DFT results

1. cubic BCu6Ti2 (Fm-3m, No. 225), fixed Ti2Ir6B cell: r2SCAN mean distance to the nearest neighbour 2.233 Å, mean distance from the Cu site to its first shell of neighbours 2.071 Å
2. orthorhombic InN4Sc3 (Imm2, No. 44), fixed GaSc3N4 cell: r2SCAN mean distance to the nearest neighbour 2.087 Å, mean distance from the In site to its 3 nearest neighbours 2.113 Å
3. orthorhombic HfSn2 (Cmcm, No. 63), shear strain of +4.5% between the [001] and [010] directions: r2SCAN mean distance to the nearest neighbour 2.937 Å, shortest distance from Hf to its first shell of neighbours 2.972 Å, longest distance from Hf to its first shell of neighbours 3.367 Å
4. γ-Ti3O5 (C2/c), +4.5% shear strain between [010] and [100]: r2SCAN mean distance to the nearest neighbour 1.944 Å, shortest distance from O to its first shell of neighbours 1.883 Å, longest distance from O to its first shell of neighbours 2.197 Å